- tungsten (110), film thickness 11.2 Å: r2SCAN N(E) within ~0.2 eV of EF 0.611 states/eV per atom
- KLaTi2O6 (potassium lanthanum titanium oxide) (Cm), neutral titanium vacancy (site 2 of 2), 30-atom supercell, referenced to the pure elements: SevenNet-l3i5 (machine-learned potential) defect formation enthalpy ΔHf 14.05 eV